Co3HfB2 in P6/mmm, no. 191
functional: r2SCAN
crystallographic density Dx: 10.41 g cm⁻³
energy relative to the most stable decomposition products: 47 meV/atom
cohesive energy (E_coh): 5.98 eV per atom
density of states at the Fermi energy: 0.33 per eV per atom